Simulation summary

We ran r²SCAN on La5Ru2Ga (I4/mcm) and found that its plasma frequency ωp is 2.32 eV, its square root of the mean-square Fermi velocity is 2.35 ×10⁵ m/s, its ρ0λ product is 23.7 ×10⁻¹⁶ Ω m², its lowest plasma frequency ωp is 1.99 eV, its maximum Drude plasma frequency is 2.47 eV and its electrical resistivity times electron mean free path (ρ·λ) for transport along the best axis is 20.8 ×10⁻¹⁶ Ω m².

We ran r²SCAN on La5Ag3 (P63/mcm) and found that its plasma frequency ωp is 2.14 eV, its square root of the mean-square Fermi velocity is 2.13 ×10⁵ m/s, its ρ0λ product is 26.4 ×10⁻¹⁶ Ω m², its lowest plasma frequency ωp is 1.64 eV, its maximum Drude plasma frequency is 2.89 eV and its electrical resistivity times electron mean free path (ρ·λ) for transport along the best axis is 16.4 ×10⁻¹⁶ Ω m².

We ran r²SCAN on PdPtIn (C2/m) and found that its plasma frequency ωp is 5.43 eV, its square root of the mean-square Fermi velocity is 8.08 ×10⁵ m/s, its ρ0λ product is 13.9 ×10⁻¹⁶ Ω m², its lowest plasma frequency ωp is 3.91 eV, its maximum Drude plasma frequency is 6.90 eV and its electrical resistivity times electron mean free path (ρ·λ) for transport along the best axis is 9.04 ×10⁻¹⁶ Ω m².

When Y2AlSnC (P4/mmm) is calculated with r²SCAN, the plasma frequency ωp is 4.16 eV, the square root of the mean-square Fermi velocity is 5.35 ×10⁵ m/s, the ρ0λ product is 16.4 ×10⁻¹⁶ Ω m², the lowest plasma frequency ωp is 3.79 eV, the maximum Drude plasma frequency is 4.82 eV and the electrical resistivity times electron mean free path (ρ·λ) for transport along the best axis is 11.2 ×10⁻¹⁶ Ω m².

We ran r²SCAN on Ca2NiIrZn (Imm2) and found that its plasma frequency ωp is 3.91 eV, its square root of the mean-square Fermi velocity is 5.51 ×10⁵ m/s, its ρ0λ product is 18.8 ×10⁻¹⁶ Ω m², its lowest plasma frequency ωp is 3.20 eV, its maximum Drude plasma frequency is 4.43 eV and its electrical resistivity times electron mean free path (ρ·λ) for transport along the best axis is 15.9 ×10⁻¹⁶ Ω m².

We ran r²SCAN on BaFe3Ge2 (P63/mmc) and found that its plasma frequency ωp is 3.32 eV, its square root of the mean-square Fermi velocity is 3.56 ×10⁵ m/s, its ρ0λ product is 18.5 ×10⁻¹⁶ Ω m², its lowest plasma frequency ωp is 1.22 eV, its maximum Drude plasma frequency is 3.97 eV and its electrical resistivity times electron mean free path (ρ·λ) for transport along the best axis is 13.3 ×10⁻¹⁶ Ω m².

We ran r²SCAN on Sr3In3Ga (C2/m) and found that its plasma frequency ωp is 2.86 eV, its square root of the mean-square Fermi velocity is 5.25 ×10⁵ m/s, its ρ0λ product is 33.5 ×10⁻¹⁶ Ω m², its lowest plasma frequency ωp is 1.03 eV, its maximum Drude plasma frequency is 4.44 eV and its electrical resistivity times electron mean free path (ρ·λ) for transport along the best axis is 14.1 ×10⁻¹⁶ Ω m².

We ran r²SCAN on Hf2RhPt (Cmcm) and found that its plasma frequency ωp is 4.06 eV, its square root of the mean-square Fermi velocity is 5.27 ×10⁵ m/s, its ρ0λ product is 16.4 ×10⁻¹⁶ Ω m², its lowest plasma frequency ωp is 1.80 eV, its maximum Drude plasma frequency is 5.95 eV and its electrical resistivity times electron mean free path (ρ·λ) for transport along the best axis is 7.56 ×10⁻¹⁶ Ω m².

We ran r²SCAN on Au2GaAl6 (Immm) and found that its plasma frequency ωp is 4.82 eV, its square root of the mean-square Fermi velocity is 9.47 ×10⁵ m/s, its ρ0λ product is 21.9 ×10⁻¹⁶ Ω m², its lowest plasma frequency ωp is 4.70 eV, its maximum Drude plasma frequency is 5.03 eV and its electrical resistivity times electron mean free path (ρ·λ) for transport along the best axis is 20.6 ×10⁻¹⁶ Ω m².

When ordered BaCu2Sb1.5As0.5 (P-4m2) is calculated with r²SCAN, the plasma frequency ωp is 4.29 eV, the square root of the mean-square Fermi velocity is 6.96 ×10⁵ m/s, the ρ0λ product is 19.9 ×10⁻¹⁶ Ω m², the lowest plasma frequency ωp is 2.25 eV, the maximum Drude plasma frequency is 5.01 eV and the electrical resistivity times electron mean free path (ρ·λ) for transport along the best axis is 14.9 ×10⁻¹⁶ Ω m².

We ran r²SCAN on TiVMoMn (P4mm) and found that its plasma frequency ωp is 3.59 eV, its square root of the mean-square Fermi velocity is 2.41 ×10⁵ m/s, its ρ0λ product is 10.5 ×10⁻¹⁶ Ω m², its lowest plasma frequency ωp is 1.35 eV, its maximum Drude plasma frequency is 4.29 eV and its electrical resistivity times electron mean free path (ρ·λ) for transport along the best axis is 7.46 ×10⁻¹⁶ Ω m².

We ran r²SCAN on ScGa2Al (P4/mmm) and found that its plasma frequency ωp is 6.46 eV, its square root of the mean-square Fermi velocity is 8.63 ×10⁵ m/s, its ρ0λ product is 11.4 ×10⁻¹⁶ Ω m², its lowest plasma frequency ωp is 6.43 eV, its maximum Drude plasma frequency is 6.48 eV and its electrical resistivity times electron mean free path (ρ·λ) for transport along the best axis is 11.2 ×10⁻¹⁶ Ω m².

We ran r²SCAN on Ti3Pt3Zn2 (Immm) and found that its plasma frequency ωp is 3.49 eV, its square root of the mean-square Fermi velocity is 4.15 ×10⁵ m/s, its ρ0λ product is 17.7 ×10⁻¹⁶ Ω m², its lowest plasma frequency ωp is 2.26 eV, its maximum Drude plasma frequency is 4.00 eV and its electrical resistivity times electron mean free path (ρ·λ) for transport along the best axis is 13.6 ×10⁻¹⁶ Ω m².

When AgGa (P-6m2) is calculated with r²SCAN, the plasma frequency ωp is 7.87 eV, the square root of the mean-square Fermi velocity is 12.7 ×10⁵ m/s, the ρ0λ product is 10.6 ×10⁻¹⁶ Ω m², the lowest plasma frequency ωp is 7.84 eV, the maximum Drude plasma frequency is 7.89 eV and the electrical resistivity times electron mean free path (ρ·λ) for transport along the best axis is 10.5 ×10⁻¹⁶ Ω m².

When ordered Hf0.5Zr2.5Ru2 (P4/mmm) is calculated with r²SCAN, the plasma frequency ωp is 3.60 eV, the square root of the mean-square Fermi velocity is 4.67 ×10⁵ m/s, the ρ0λ product is 19.5 ×10⁻¹⁶ Ω m², the lowest plasma frequency ωp is 2.90 eV, the maximum Drude plasma frequency is 3.90 eV and the electrical resistivity times electron mean free path (ρ·λ) for transport along the best axis is 16.5 ×10⁻¹⁶ Ω m².

We ran r²SCAN on rhombohedral Y2Fe17N3 (R-3m) and found that its plasma frequency ωp is 1.97 eV, its square root of the mean-square Fermi velocity is 2.08 ×10⁵ m/s, its ρ0λ product is 30.2 ×10⁻¹⁶ Ω m², its lowest plasma frequency ωp is 1.87 eV, its maximum Drude plasma frequency is 2.16 eV and its electrical resistivity times electron mean free path (ρ·λ) for transport along the best axis is 27.7 ×10⁻¹⁶ Ω m².